First-principles data

Compound, Symmetry, Case, Functional, Remark, Formation energy E_f [eV]
Hf9Zr, P-6m2, "neutral Zr vacancy, 40-atom cell, Zr-rich", PBE, doubtful: it includes the strain energy of another functional's geometry, 1.84
HfTi3Si4, "Pm, #6", "neutral V_Si center (site 3 of 4), 32-atom cell, from the pure elements", optB88-vdW, doubtful: it includes the strain energy of another functional's geometry, 2.47
Sn3GeSi8, "Cm, #8", "neutral Sn_Si center (site 4 of 8), 36-atom cell, from the pure elements", MACE-MPA-0 (machine-learned potential), -, 0.06
Ti3CN2, "P-3m1, #164", "neutral V_N center, 24-atom cell, from the pure elements", PBE, -, 2.47
PtCu3Al6, "P3m1, #156", "neutral Al_Cu center (site 2 of 3), 30-atom cell, from the pure elements", LAK, doubtful: it includes the strain energy of another functional's geometry, 1.46
1T-titanium ditelluride, "P-3m1, #164", "neutral V_Ti center, 27-atom cell, Te-rich", PET-OMat-S (machine-learned potential), doubtful: it includes the strain energy of another functional's geometry, 1.29
In4GaAlAs6, "P1, #1", "neutral V_In center (site 2 of 4), 36-atom cell, from the pure elements", LDA, -, 3.19
GeSb2S2Te2, -, "neutral Te_S center (3-fold site) in a sheet, 28-atom cell, from the pure elements", PBE, -, 0.02
Ge3Si3N8, "Imm2, #44", "neutral V_Ge center (4-fold site), 28-atom cell, from the pure elements", SevenNet-0+D3(BJ) (machine-learned potential), -, 7.11
PtPd3Ge4, "Pm, #6", "neutral H_i center, 32-atom cell, from the pure elements", PET-OMat-S (machine-learned potential), -, 0.93
La2YLuO6, "P3m1, #156", "neutral V_O center (next to 3 La and 1 Y), 30-atom cell, from the pure elements", r2SCAN, doubtful: it includes the strain energy of another functional's geometry, 7.04
SnSiO4, "P-421m, #113", "neutral V_Si center, 24-atom cell, from the pure elements", SevenNet-l3i5 (machine-learned potential), -, 12.82
Sn2Si3GeN8, "Pm, #6", "neutral V_N center (site 3 of 8), 28-atom cell, from the pure elements", PBEsol+D3(BJ), doubtful: it includes the strain energy of another functional's geometry, 3.77
WMoSe2S2, "P-6m2, #187", "neutral W_Se center, 24-atom cell, from the pure elements", LDA, doubtful: it includes the strain energy of another functional's geometry, 6.06
MgTaNbO6, "P-421m, #113", "neutral V_Mg center, 36-atom cell, from the pure elements", SevenNet-0 (machine-learned potential), -, 8.28
InGa3Al2N6, "P3m1, #156", "neutral In_Ga center (site 2 of 3), 36-atom cell, from the pure elements", TPSS, doubtful: it includes the strain energy of another functional's geometry, 1.70
B2SbAs, "R3m, #160", "neutral V_B center (next to 1 As and 3 Sb), 32-atom cell, from the pure elements", SevenNet-l3i5 (machine-learned potential), -, 0.43
Zr2Fe, "I4/mcm, #140", "neutral V_Fe center, 24-atom cell, Fe-rich", PET-OMat-S (machine-learned potential), -, 1.58
GeSb2SeTe3, -, "neutral Te_Se center in a sheet, 28-atom cell, from the pure elements", LDA, -, 0.24
rhombohedral cesium germanium bromide, "R3m, #160", "neutral V_Br center, 35-atom cell, from the pure elements", LDA, doubtful: it includes the strain energy of another functional's geometry, 3.12
MgZnGeO4, "I212121, #24", "neutral V_Mg center, 28-atom cell, from the pure elements", PET-OMat-S (machine-learned potential), -, 8.80
Ge3Si4, "Cm, #8", "neutral V_Si center (site 5 of 8), 42-atom cell, Si-rich", LDA, -, 3.26
O1-lithium titanium disulfide, -, "neutral Li_i center, 36-atom cell, from the pure elements", PBEsol, -, -0.09
TiSiO4, Pnc2, "neutral O vacancy (next to 1 Si and 2 Ti), 24-atom cell, from the pure elements", MACE-MPA-0 (machine-learned potential), -, 5.45